Ta10VMo (I4/mmm) by MACE-MPA-0 (machine-learned potential) → V/N 17.7 Å^3/atom